[PET-OMat-S (machine-learned potential)] Tl3TaTe4 (I-43m, #217): VRH shear modulus G = 2.91 GPa, Young's modulus (Voigt–Reuss–Hill average) = 8.22 GPa, second-order elastic constant C11 = 28.68 GPa, second-order elastic constant C12 = 8.86 GPa, second-order elastic constant C44 = 0.86 GPa, Poisson's ratio (Voigt–Reuss–Hill average) = 0.411
[PET-OMat-S (machine-learned potential)] ErNbSi (P4/nmm, #129): minimum optical phonon frequency ω_min at the Γ point (imaginary modes negative) = 91.13 cm⁻¹
[MACE-MPA-0 (machine-learned potential)] NiInSn (I4/mmm), on the lattice of NiAuSn: minimum optical phonon frequency ω_min at the Γ point (imaginary modes negative) = 73.88 cm⁻¹
[DFT-HSE06] Pb3SnSe4 (P4/mmm, #123): minimum optical phonon frequency ω_min at the Γ point (imaginary modes negative) = -63.44 cm⁻¹
[WC] InBN2 (P-4m2, #115): calculated minimum vertical band gap = 0.773 eV
[DFT-PBEsol] AgGaSeTe (I2_12_12_1, #24): calculated energy band gap = 0.23 eV
[DFT-r2SCAN] GdSnN (P4/nmm): cell volume per atom = 22.5 Å³/atom
[PET-OMat-S (machine-learned potential)] HfTi3Ir4 (Imm2, #44): bulk modulus B = 206 GPa
[MACE-MPA-0 (machine-learned potential)] AuAl6Si2 (P-62m): cell volume per atom = 16.8 Å³/atom
[DFT-r2SCAN] InGa6P7 (Imm2, #44), +1.6% (001) biaxial strain: strain energy = 4.557 meV per atom, half-trace of the in-plane stress tensor (compression negative) = 2.133 GPa
[PBEsol+D3(BJ)] CdZn2Te3 (P3m1, #156), under 1.5 GPa pressure (remark: without LO-TO splitting): maximum zone-center phonon frequency (no LO-TO splitting) = 207 cm⁻¹
[HISS] ZnHgSn2As4 (I-4, #82): effective mass of electrons = 0.03 m₀
[DFT-PBEsol] Ta3Al (Cmcm): cell volume per atom = 17.0 Å³/atom
[PBEsol0] ScSeF (C2/m): calculated energy band gap = 3.26 eV
[DFT-r2SCAN] Cs3Rb5S4 (Pm): E_f = -1.21 eV atom⁻¹
[PBE0] Sc3In2Al2N7 (R-3m, #166), -1% (0001) biaxial strain: calculated energy band gap = 2.37 eV